Compound  Case  Method  Remark  Result
hydroxylated MgO(111), with 13.1 bridging OH per nm²  recoil ejection of H from the surface, single trajectory, topmost H bonded to 1 surface O atom and given 5.644 eV of kinetic energy along the outward normal, 0.91 nm² supercell, T = 0 K  r2SCAN molecular dynamics  -  force pulling the H back (at 1.81 fs) 5.85 eV/Å; force pulling the H back (at 4.72 fs) 1.97 eV/Å; force pulling the H back (at 9.66 fs) 0.54 eV/Å; force pulling the H back (at 16.9 fs) 0.18 eV/Å
amorphous SiO2 with 2.1 OSiMe3 and 2.1 OH per nm²  recoil ejection of H from the surface, kick along the outward normal to the H atom, which has 1 H-O bond to the surface and lies 3.80 Å below the highest atom, 1.45 nm² cell at 0 K, one trajectory after a recoil of 8.55 eV  r2SCAN molecular dynamics  a learned potential made the glass  force pulling the H back (at 1.36 fs) 4.11 eV/Å; force pulling the H back (at 2.89 fs) 4.59 eV/Å; force pulling the H back (at 4.75 fs) 2.82 eV/Å; force pulling the H back (at 6.94 fs) 1.16 eV/Å; force pulling the H back (at 9.31 fs) 0.51 eV/Å; force pulling the H back (at 12.18 fs) 0.40 eV/Å